orthorhombic Al6Fe [#63], T = 300 K by r2SCAN => 50% quantile of the κ_L-weighted phonon frequency distribution 90 cm^-1, 90% quantile of the κ_L-weighted phonon frequency distribution 255 cm^-1
trigonal MnMgSbO6 [#163], T = 300 K by r²SCAN+U (remark: metallic, and in good metals electrons carry most of the heat; the lattice part leaves out scattering by electrons, so may be too high) => lattice thermal conductivity κ_L in the a direction 6.2 W/mK, κ_ph ∥ b 6.2 W/mK, lattice thermal conductivity along the c axis 3.6 W/mK
BaCuSF [P4/nmm] by r2SCAN => Ba c-axis RMS displacement at 298 K 0.096 Å, root-mean-square displacement of barium perpendicular to the c axis at 298 K 0.090 Å, Cu c-axis RMS displacement at 298 K 0.129 Å, root-mean-square displacement of copper perpendicular to the c axis at 298 K 0.169 Å, S c-axis RMS displacement at 298 K 0.109 Å, root-mean-square displacement of sulfur perpendicular to the c axis at 298 K 0.099 Å
rhombohedral Nb4Ag2O11 [#161] by r2SCAN (remark: without LO-TO splitting) => top zone-centre optical mode 869 cm^-1
monoclinic Sn(SO4)2·2H2O [#14] by r²SCAN+rVV10 => mean on-site force constant Φ_ii of Sn 458 N/m, mean on-site force constant Φ_ii of H 213 N/m, mean on-site force constant Φ_ii of S 1239 N/m, mean on-site force constant Φ_ii of O 410 N/m
tetragonal Sc2La2BaO7 [#136] by r2SCAN => static ε_r 25.0
MoO3-II [P21/m], Mo 3d5/2 core level by HSE06 => binding energy with respect to the top of the valence band 228.75 eV
orthorhombic Pd3Cs2Se4 [#69] by r²SCAN+rVV10 => minimum Pd–Se interatomic distance 2.47 Å, minimum Cs–Se interatomic distance 3.73 Å
orthorhombic AlBS3 [#36], T = 600 K by r²SCAN+rVV10 => phonon thermal conductivity (κ_ph) 8.6 W/mK, phonon thermal conductivity of the isotopically pure crystal 8.6 W/mK, lattice thermal conductivity κ_L for 100 nm grains 6.0 W/mK, lattice thermal diffusivity 3.7 mm²/s, isochoric volumetric heat capacity 2.32 MJ/(m³ K), specific-heat-weighted anharmonic phonon linewidth in percent of frequency 2.3
tetragonal Al4CON2 [#121] by r2SCAN => elastic constant C11 258 GPa, elastic constant C12 157 GPa, elastic constant C13 142 GPa, elastic constant C33 294 GPa, elastic constant C44 162 GPa, elastic constant C66 172 GPa
monoclinic Ni3Ge4 [#12] by r2SCAN => TCR at room temperature 0.36 % per K, ρ(77 K) 3.7 μΩ cm, ρ_wire (8 nm, 300 K, best of three axes) 26 μΩ cm, current-weighted average electron MFP ⟨ℓ⟩ at room temperature 6.3 nm, τ_Drude (300 K) 10 fs, electronic thermal conductivity κ_e at room temperature estimated using the Wiedemann-Franz law 32 W/mK
cubic SnNiTh [#216], T = 600 K by r2SCAN => 50% quantile of the κ_L-weighted phonon frequency distribution 61 cm^-1, 90% quantile of the κ_L-weighted phonon frequency distribution 106 cm^-1